DFT results

When CuSc7O12 (space group R-3, No. 148) is calculated with r2SCAN, the calculated minimum direct band gap is 1.78 eV.
When K2Si4O9 (space group P-1) is calculated with HSE06, the calculated minimum direct band gap is 5.85 eV.
When lead tellurate (space group C2/c, No. 15) is calculated with HSE06, the calculated minimum direct band gap is 3.28 eV and the calculated band gap with SOC is 3.12 eV.
We ran HSE06 on Ge5As2Te8 (space group P-3m1, No. 164) and found that its calculated minimum direct band gap is 0.34 eV and its calculated band gap with SOC is 0.10 eV.
We ran HSE06+D3 on cesium potassium antimonide (space group P-3m1, No. 164) and found that its calculated minimum direct band gap is 1.17 eV, its calculated band gap with SOC is 0.96 eV, its calculated density is 3.22 g/cm^3 and its E_hull (compound itself excluded from the hull) is 55 meV/atom. In experiments on CsK2Sb (Fm-3m), the band gap is 1.0 eV. In experiments on CsK2Sb (cubic, Fm-3m), the band gap is 1.0 eV (p-type photocathode).
When MgBeSe2 (space group I-42d) is calculated with HSE06, the calculated minimum direct band gap is 3.65 eV, the calculated band gap with SOC is 3.52 eV, the calculated density is 3.72 g/cm^3 and the E_hull (compound itself excluded from the hull) is 45 meV/atom.
When CdAlSbS (space group R3m, No. 160) is calculated with HSE06, the calculated minimum direct band gap is 1.05 eV.
We ran HSE06 on CsTl3Mo2O8 (space group P-3m1) and found that its calculated minimum direct band gap is 4.12 eV.